First-principles data

gas-phase reaction Ru(tBu-amd)2(CO)2 → Ru(tBu-amd)(CO)2 + tBu-amd, tBu-amd: N,N'-di-tert-butylacetamidinato by ωB97M-V//PBE0-D3(BJ) (remark: not checked against measurements) => bond dissociation enthalpy, ΔH_298 321.1 kJ mol⁻¹, Gibbs energy change on reaction at 298 K and 1 bar 241 kJ mol⁻¹, Gibbs energy change on reaction at 500 K and 1 bar 186 kJ mol⁻¹, Gibbs energy change on reaction at 700 K and 1 bar 132 kJ mol⁻¹
InP, Cu-for-In substitution (Cu_In), charge-state-specific ground-state geometry by DD-r²SCAN => (-/0) charge transition level above the VBM 0.30 eV, pressure coefficient of the energy separation from the VBM up to the (0/-1) level -1 meV/GPa, pressure coefficient of EC − ε(0/-1) 89 meV/GPa; vs measured: InP (F-43m): defect level above the valence band = 0.06 eV (for Cu, acceptor)
MeNH2 adsorbed on α-cristobalite SiO2(101) with 4.9 single silanols per nm², coverage 0.61 per nm², intact by r²SCAN+rVV10 => slab deformation energy 0.41 eV, distortion energy of the adsorbate, E_dist,ads 0.01 eV, adsorbate-surface interaction energy E_int at the adsorbed geometry -1.31 eV, non-local dispersion part of the adsorption energy -0.16 eV
amorphous Si3N4 with 4.3×10¹⁴ cm⁻² NH2 and 4.3×10¹⁴ cm⁻² NH, reaction [C4H10N]H* + RuO4 → [C4H10N]ORuO2(OH)* at a full inhibitor layer of butylamine (bound by BuNH2 → C4H11N*; 1.7 per nm²), less one molecule per cell,, 1.16 nm² periodic slab, gas held at 10 Pa by transition-state theory on rev-vdW-DF2//r²SCAN+rVV10 (remark: not checked against measurements; a higher saddle may lie on the way; a lower path may exist; an unconfirmed saddle; its edge-sharing tetrahedra may be unusually reactive; one patch of a glass that a learned potential made; the slab has a lower form; with estimated vibrations) => log10 of the reverse rate constant in s⁻¹ at 250 °C -4.8, log10 γ (γ = reaction probability per collision) at 250 °C -5.5
Si2ON2 [Cmc21], interstitial Ti, in the growth that favours it most, with chemical potentials relative to the elements of -1.62 eV for Ti by r²SCAN with HSE06 band edges (remark: a lower state may be missing; an unsure finite-size correction; not checked against measurements) => defect formation energy at the valence band maximum (q = +3) -3.64 eV, defect formation energy at the valence band maximum (q = +2) -2.65 eV, defect formation energy at the valence band maximum (q = -3) 22.25 eV, defect formation energy at the valence band maximum (q = -4) 29.33 eV, E_form (EF at midgap) 3.97 eV
amorphous oxide with a metal composition of In:Ga:Zn = 2:1:3, In atom (neighbours O at 2.05, 2.14, 2.20, 2.21 and 2.32 Å; nearest metal Zn at 3.02 Å; 2.32 Å from the defect) at an O vacancy (charge +1; the missing O was bonded to 1 In, 1 Ga and 1 Zn; nearest metals Ga at 2.0 Å, Zn at 2.2 Å, In at 2.3 Å, In at 2.9 Å and Zn at 3.2 Å) by r²SCAN (remark: a learned potential made the glass; this form is never the stable one in HSE06) => atomic s spin population ρs in the PAW sphere 0.006 electrons, on-site p spin magnetisation within the PAW radius 0.004 electrons, net spin of d character in the atom's projector augmented-wave sphere 0.003 electrons
monoclinic HfO2 [P21/c], interstitial Si, in the lowest form on its migration path by r²SCAN (remark: an unsure charge correction; not checked against measurements) => trace of the relaxation volume tensor for q = +4, EF at the VBM 8.1 Å³, relaxation volume in charge state +4 with the Fermi level at the conduction band minimum 11.6 Å³
zinc-blende GaP [F-43m], W on Ga's site by r²SCAN with HSE06 band edges (remark: such peaks were too low in GaN) => emission peak energy for radiative electron capture in charge state +1 1.08 eV
gaseous SnF4(thf), name: tetrafluoro(tetrahydrofuran)tin by ωB97M-V//ωB97X-D3(BJ) => oxygen 2p content of the orbital vacated by vertical electron removal 58 %, hydrogen 1s content of the orbital vacated by vertical electron removal 22 %, carbon 2p content of the orbital vacated by vertical electron removal 15 %, RMS radius of the vertically ionized orbital 1.6 angstrom
Mo(CH3NCH2)(N(CH3)2) on the Si-termination of Mo3Si(110) by r²SCAN+rVV10//rev-vdW-DF2 (remark: the same calculation in rev-vdW-DF2 missed its lab check) => formation energy w.r.t. Mo(s) + CH4(g) + NH3(g) + H2(g) 3.08 eV
bare TiN(100), reaction MoCl5 → MoCl4* + Cl* at a full inhibitor layer of ethanol (bound by EtOH → C2H5O* + ½ H2; 6.7 per nm²), less one molecule per cell,, 1.78 nm² cell by optB88-vdW//r²SCAN+rVV10 (remark: not checked against measurements; from a constrained structure, not a true saddle) => ΔE‡ relative to the separated reactants -1.82 eV, activation barrier from the adsorbed state 0.61 eV, inhibitor-induced shift in transition-state energy (inhibited minus uninhibited surface, each at its best site) 3.25 eV
hydrogenated amorphous silicon nitride (a-SiN:H, 20 at.% H, Si44N62H26 supercell), reaction Si-N + NH3 → Si-NH2 + H-N of one molecule with one Si-N bond, at the TS geometry, for one 1.72 Å bond chosen as representative, with 4 N around the Si under attack and 3 Si around the leaving N, at 123° and 147° to the bond by r²SCAN+rVV10 (remark: the glass is a bond-switching model; other bonds change too; the attacked bond doesn't fully break) => Bader charge on the attacked Si atom 3.10 e, q_Bader(leaving N) -2.11 e, Bader charge on the N atom of the molecule -1.54 e, net Bader charge on the transferring H 0.50 e
gaseous WF(NH2), name: amidofluorotungsten by ωB97M-V//ωB97X-D3(BJ) => contribution of tungsten 6s atomic orbitals to the molecular orbital holding the excess electron in the relaxed anion 67 %, contribution of tungsten 5d atomic orbitals to the molecular orbital holding the excess electron in the relaxed anion 26 %, fraction of the relaxed anion's excess-electron orbital outside the occupied free-atom shells 6 %, root-mean-square radius of the excess electron's orbital at the optimized anion geometry 2.2 angstrom
AlN(0001), with NH2 on three in four of the top Al atoms and NH3 on the rest, reaction Ru(PhEt)(Et-chd) → Ru(PhEt)* + Et-chd (Ru(PhEt)(Et-chd) = (1-ethyl-1,4-cyclohexadiene)(ethylbenzene)ruthenium), 1.00 nm² cell, gas at 10 Pa by transition-state theory on optB88-vdW//r²SCAN+rVV10 (remark: r2SCAN+rVV10 missed its lab check on sticking probabilities; a lower path may exist; an upper limit; from a constrained structure, not a true saddle; the polar slab has an unscreened field; with estimated vibrations) => log10 γ (γ = reaction probability per collision) at 250 °C -18.2
gaseous NH2I, name: iodoamine by ωB97M-V//ωB97X-D3(BJ) (remark: not checked against measurements) => adiabatic ionization energy 8.90 eV, electron affinity at the fixed neutral geometry -0.02 eV, AEA to a weakly bound anionic complex of fragments 1.51 eV, vertical detachment energy (VDE) of the anion as a loosely bound fragment complex 3.30 eV
amorphous oxide with a metal composition of In:Ga:Zn = 3:2:1, In atom (bonded to 6 O; 2.61 Å from the defect) at interstitial H (charge +1; as a hydroxyl; nearest metals Zn at 2.4 Å, Ga at 2.5 Å, In at 2.6 Å, In at 2.9 Å and Ga at 3.0 Å) by r²SCAN (remark: such values missed their lab check, which had only other elements; a learned potential made the glass) => ¹¹⁵In quadrupole coupling C_Q (eQV_zz/h) -144 MHz, ηQ 0.76